r2SCAN+rVV10 predicts that AgAuAs2Te2 (P-1) has a lattice thermal conductivity in its best direction at 300 K by the Boltzmann equation in r2SCAN of 3.01 W/(m K).
r2SCAN with spin-orbit coupling gives K4Sr3Bi(CO3)4SF3 (Pmm2) a spin splitting at the valence edge in r2SCAN of 150 meV, a linear coefficient of the valence edge's spin splitting in r2SCAN of 2.01 eV Å, a share of Rashba's pattern in the valence edge's spins in r2SCAN of 53 %, a share of the valence edge's spins on one axis in r2SCAN of 100 % and an overall share of the valence edge's spins on one axis in r2SCAN of 100 %.
r2SCAN meta-GGA predicts that Rb4O (Pbam) (spin-orbit: if heavy) has a phonon-limited resistivity at 300 K along the best direction of 6.72 μΩ cm, a ratio of the highest to the lowest resistivity by direction of 4.45, a phonon-limited resistivity at 77 K by Ziman's formula in r2SCAN, with any correction for spin-orbit coupling of 2.86 μΩ cm, a rise of the phonon-limited resistivity with temperature at 300 K in r2SCAN, with any correction for spin-orbit coupling of 0.348 % per K, a Drude lifetime of the electrons at 300 K in r2SCAN, with any correction for spin-orbit coupling of 62.2 fs and a plasma energy in r2SCAN, with any correction for spin-orbit coupling of 2.40 eV.
r2SCAN meta-GGA gives NaSr2MgRe2O9 (P4/mmm) a shear modulus of 89 GPa and a Young's modulus of 224 GPa.
r2SCAN meta-GGA gives LuTaN2 (P63/mmc) a density of 13.80 g/cm³, an energy above competing phases of -13 meV/atom, a cohesive energy of 7.19 eV/atom and a states at Fermi level of 0.01 per eV per atom.
r2SCAN meta-GGA predicts that Li2CuAs (P63/mmc) has a net moment of 0.00 μB/atom.
r2SCAN+rVV10 gives the (-111) surface plane of LiMoOBr2F3 (P-1) (remark: perhaps lowered by a distortion) a surface energy of 0.10 J/m2.
r2SCAN meta-GGA predicts that indium monoxide (I4/mmm) has an electronic permittivity by r2SCAN of 5.18.
r2SCAN+rVV10 predicts that As2Te2Se (P21) has an energy of formation of -0.01 eV/atom.
r2SCAN meta-GGA gives ScHf2Ir2PtSnBiTe (Cm) a net moment of 0.00 μB/atom.
r2SCAN+rVV10 predicts that InAlTe2ICl (P3m1) has an energy of formation of -0.79 eV/atom.
r2SCANh gives LiNbO2F2 (Pc) a net moment of 0.00 μB/atom.